| Crystal | Symmetry | System | experiment | Method | Remark | Result |
|---|---|---|---|---|---|---|
| tetragonal Sr3HfNb2O9 | P4/mmm, tetragonal | neutral Nb vacancy (V_Nb), 30-atom cell, from the pure elements | - | PET-OMAD-S (machine-learned potential) | - | ΔEf 5.35 eV |
| trigonal Mg2NiO3 | P-3m1, trigonal | neutral Mg vacancy (V_Mg), 54-atom cell, from the pure elements | - | DFT (r2SCAN) | doubtful | ΔEf 6.47 eV |
| (010)-oriented orthorhombic VPd11 surface | Cmmm, orthorhombic | 11.6 Å film | - | MACE-MPA-0 (machine-learned potential) | - | surface energy 1.51 J/m² |
| rhombohedral CrMn3Te8 | R-3m, rhombohedral | - | - | DFT (LDA) | - | density of states N(E) averaged over approximately EF ± 0.4 eV 0.541 states/eV per atom; DOS spin polarization near EF 15.61 %; maximum spin magnetic moment on a single atom 3.164 μ_B |
| Ga4AlN3P2 | C2 | - | - | DFT-PBEsol | - | theoretical smallest direct gap 1.356 eV |
| trigonal Zr6RuBi2 | P31m, trigonal | Na-on-Zr substitution (Na_Zr) (14-fold site), 1 in 18 | - | PET-OMAD-S (machine-learned potential) | - | substitution energy 1.91 eV |
| orthorhombic Ba2LiCuAs2 | Amm2, orthorhombic | - | - | DFT (r2SCAN) | - | formation enthalpy -0.95 eV/atom |
| trigonal Hf3Se4Te2 | P3m1, trigonal | neutral Se vacancy (V_Se) (site 1 of 4), 36-atom cell, from the pure elements | - | PET-OMat-S (machine-learned potential) | doubtful: it includes the strain energy of another functional's geometry | ΔEf 3.52 eV |
| rhombohedral MgY2HfO6 | R3, rhombohedral | - | - | DFT (LDA) | - | theoretical widest gap in the density of states around EF 4.640 eV; theoretical energy of the lowest unoccupied state relative to the highest occupied state 4.640 eV |
| D022 NbPd3 | I4/mmm | Zn substituting for Pd (site 2 of 2), 1 in 27 | - | DFT (r2SCAN) | - | density of states N(E) averaged over approximately EF ± 0.4 eV 0.499 states/eV per atom |
| trigonal PtNi3Cu2Al4 | P3m1, trigonal | - | - | PET-OMat-S (machine-learned potential) | without LO-TO splitting | maximum zone-center phonon frequency (no LO-TO splitting) 378 cm-1 |
| orthorhombic perovskite CuSeO3 | - | Te-on-Se substitution (Te_Se), 12.5% Te | undoped CuSeO3 (phase not stated): band gap = 3.9 eV | HSE12 | doubtful | theoretical widest gap in the density of states around EF 3.800 eV |
| monoclinic Zr4Zn2In5 | P2/m, monoclinic | - | - | PET-OMat-S (machine-learned potential) | - | formation enthalpy -0.29 eV/atom |
| La2AgSn2 | - | (100)-oriented slab, about 8 Å thick (on the ordered crystal's own axes) | - | DFT (r2SCAN) | - | density of states N(E) averaged over approximately EF ± 0.2 eV 0.698 states/eV per atom |
| (010)-oriented orthorhombic BeZn2S3 surface | Imm2, orthorhombic | 21.9 Å film | - | MGGAC | - | valence band maximum below the vacuum level 6.58 eV |
| Ca2Au4AgGa3 | P-4m2 | Al substituting for Ga (8-fold site), 16.7% Al | - | DFT (LDA) | - | density of states N(E) averaged over approximately EF ± 0.4 eV 0.430 states/eV per atom |